Relaxed structures from a DFT study of the gas-phase abstraction MoCp2Cl2 + SiH3 → MoCp2Cl + SiH3Cl

They can include metastable forms and fragments. Learned potentials proposed many of the starting structures.

The reactants' complex (10 C, 2 Cl, 13 H, 1 Mo and 1 Si atoms, doublet), relaxed in ωB97X-D3(BJ):
27
pbc="F F F"
Mo 0.022 0.192 0.326
C -1.979 -0.862 0.308
H -2.247 -1.628 1.033
C -2.16 0.557 0.434
H -2.624 1.066 1.275
C -1.682 1.192 -0.759
H -1.688 2.256 -0.988
C -1.279 0.148 -1.641
H -0.818 0.282 -2.616
C -1.461 -1.09 -0.997
H -1.162 -2.053 -1.403
C -0.324 0.66 2.582
H -1.255 0.4 3.084
C 0.793 -0.185 2.445
H 0.885 -1.207 2.806
C 1.77 0.533 1.678
H 2.729 0.145 1.343
C 1.262 1.843 1.413
H 1.758 2.609 0.822
C -0.036 1.911 1.939
H -0.716 2.758 1.85
Cl 1.174 -1.936 -0.001
Cl 1.555 0.931 -1.419
Si 2.028 -1.931 -3.058
H 0.56 -1.704 -3.181
H 2.644 -1.484 -4.35
H 2.249 -3.403 -2.924
